Simulation summary

Within r2SCAN+rVV10, Mg₃SrI₈ [R3̄m, rhombohedral] is found to have a formation energy of -1.37 eV per atom.
Within r2SCAN, V12GaSn3 [Pmmm] is found to have a formation energy of -0.16 eV per atom.
Within r2SCAN+U, Tl2CdCoF6 [P2/m] is found to have a formation energy of -2.24 eV per atom.
Within r2SCAN+rVV10, Sc₃MnK₃Se₈ [R3̄m, rhombohedral] is found to have a formation energy of -1.60 eV per atom.